Ti₆RuCu₅ intermetallic (space group Cmm2, orthorhombic), (010) surface plane, 19.6 Å thick film
functional: DFT-HSE06
calculated band gap: 0.00 eV

B₆P₃AsSb₂ (space group Cm, monoclinic), Se-for-Sb substitution (Se_Sb) (site 2 of 2), 1 out of 12
functional: PBE0-1/3
calculated widest gap near the Fermi level: 0.612 eV
calculated gap between filled and empty levels: 0.000 eV

B2 BeCu(110), 9.4 Å thick film
functional: DFT-PBEsol
work function: 5.22 eV

magnesium tin iron fluoride (MgSnFeF₆) (space group C2, monoclinic), (100) surface plane, 7.9 Å thick film
functional: DFT-PBEsol
surface energy: 0.38 J/m2

magnesium titanium indium sulfide (Mg₂TiIn₃S₈) (space group R3̄m, rhombohedral), neutral Ti-on-Mg antisite (Ti_Mg), 28 atoms per supercell, pure elements as reference
functional: DFT-HSE06
remark: doubtful: it includes the strain energy of another functional's geometry
formation energy: 0.69 eV

Hg2Zn2S3Te (space group P3m1), (11-20) surface, 4.0 Å film
functional: DFT-HSE06
electron affinity: 3.34 eV

yttrium aluminum oxide (Y₃AlO₆) (space group R3̄, rhombohedral)
functional: DFT-HSE06
calculated widest gap near the Fermi level: 6.366 eV
calculated gap between filled and empty levels: 6.366 eV

InAlAsSb(100) (space group Pmmn, orthorhombic), 17.5 Å thick film
functional: DFT-PBEsol
remark: doubtful
density of states within about 0.2 eV of the Fermi level: 0.362 states/eV per atom

thallium copper zirconium sulfide (Tl₂Cu₂ZrS₄) (space group C2/m, monoclinic), neutral S-site vacancy (V_S) (3-fold site), 27 atoms per supercell, pure elements as reference
functional: DFT-PBEsol
formation energy: 3.08 eV

Mg3ZrIr4 (space group P4/mmm)
functional: DFT-r2SCAN
density of states within about 0.4 eV of the Fermi level: 0.365 states/eV per atom

Mo2Sb3 (space group C2/m), Cd substituting for Sb (site 3 of 3), 1 in 18
functional: DFT-PBEsol
substitution energy: 0.99 eV

Cd₂SnO₄ (cadmium stannate) (space group Pbam, orthorhombic), neutral Sn-site vacancy (V_Sn), 28-atom host supercell
functional: DFT-HSE06
calculated gap between filled and empty levels: 0.710 eV
net spin moment of the cell: 4 μB
largest spin moment on one atom: 0.892 μB

Ge₂As₂Te₅ (space group P3̄m1, trigonal), Lu-for-Te substitution (Lu_Te) (next to 3 As), 20% Lu doping
functional: r2SCAN+rVV10
lattice constant a: 4.087 Å
lattice constant c: 16.55 Å
mean distance from the doped site to its 3 nearest neighbours: 2.733 Å
change in volume per atom: -2.994 %

Sc3AuO6 (space group P-1), (100) surface, 12.7 Å film
functional: DFT-HSE06
calculated smallest direct gap: 3.775 eV

copper indium aluminum sulfide (Cu₂InAlS₄) (space group I4̄2m, tetragonal), Zn-for-Cu substitution (Zn_Cu), 1 out of 8
functional: DFT-r2SCAN
lattice constant a: 5.488 Å
lattice constant c: 10.63 Å
mean distance from the doped site to its 4 nearest neighbours: 2.348 Å
change in volume per atom: 1.815 %

sodium indium bismuth iodide (NaIn₂BiI₆) (space group R3, rhombohedral), Br-for-I substitution (Br_I) (site 1 of 2), 4.17% Br doping
functional: DFT-PBEsol
calculated widest gap near the Fermi level: 1.640 eV
calculated gap between filled and empty levels: 1.640 eV